DFT results

At the PBEsol level, tungsten at the titanium position (WTi) in A15 Ti3Ir (space group Pm-3n) (substitution level 1/24) shows an electronic DOS in a window of about ±0.4 eV centered on the Fermi energy of 1.231 states/eV per atom.

At the TM level, a neutral missing indium atom (VIn) (4-fold site) in LaPdAg2In4 (space group R-3m) (cell size N_atoms = 32) shows an electronic DOS in a window of about ±0.4 eV centered on the Fermi energy of 0.446 states/eV per atom.

At the r2SCAN+rVV10 level, Ti4CoCu3 (space group P4mm) shows an electronic DOS in a window of about ±0.4 eV centered on the Fermi energy of 0.847 states/eV per atom.

At the r2SCAN level, a neutral Pt-on-La antisite in La2Pt3NiSi4 (space group P-4m2) (30-atom cell) shows an electronic DOS in a window of about ±0.4 eV centered on the Fermi energy of 0.465 states/eV per atom.

According to v2-sregTM, silver at the molybdenum position (AgMo) in MoP2 (space group Cmc2_1) (doped with 12.5% silver) has an electronic DOS in a window of about ±0.4 eV centered on the Fermi energy of 0.285 states/eV per atom.

At the r2SCAN level, iridium at the silicon position (IrSi) in YSi2 (space group P6/mmm) (doped with 3.12% iridium) shows an electronic DOS in a window of about ±0.4 eV centered on the Fermi energy of 0.452 states/eV per atom.

At the PBEsol level, Y3Zn2Ga (space group C2/m) shows an electronic DOS in a window of about ±0.4 eV centered on the Fermi energy of 0.789 states/eV per atom, a G_Hill of 38.67 GPa, a Hill Young's modulus EH of 97.87 GPa, a νH of 0.265, a vL (polycrystal) of 4.528 km/s and a S-wave velocity of the polycrystalline material of 2.559 km/s.

At the PBEsol level, Ti4N2PSb (space group P-6m2) shows an electronic DOS in a window of about ±0.4 eV centered on the Fermi energy of 0.555 states/eV per atom.

According to HSE06, a neutral aluminum-on-titanium antisite (AlTi) in TiW2Mo4Al (space group R-3m) (cell size N_atoms = 32) has an electronic DOS in a window of about ±0.4 eV centered on the Fermi energy of 0.695 states/eV per atom.

According to LDA, SnGeSi4 (space group P3m1) has an electronic DOS in a window of about ±0.4 eV centered on the Fermi energy of 0.099 states/eV per atom.

At the LDA level, a neutral missing selenium atom (VSe) (site 1 of 3) in Sc6ZnSe5 (space group C2/m) (cell size N_atoms = 36) shows an electronic DOS in a window of about ±0.4 eV centered on the Fermi energy of 0.497 states/eV per atom.

According to MS-B86bl, oxygen at the nitrogen position (ON) (site 2 of 2) in Mo4N3 (space group Imm2) (doped with 16.7% oxygen) has an electronic DOS in a window of about ±0.4 eV centered on the Fermi energy of 0.420 states/eV per atom.